Computed values

Calculations on the Ti-Mo-Cu compound TiMoCu2 (space group P4mm, No. 99) with EAM (force field) (remark: doubtful: it relaxed to a cell whose proportions differ from the given one's by over 8%) yield a Hill shear modulus of 57.13 GPa, a polycrystalline Young's modulus (Hill) of 149.0 GPa, a C11 of 185.4 GPa, a C12 of 110.4 GPa, a C13 of 103.1 GPa and a C33 of 146.8 GPa.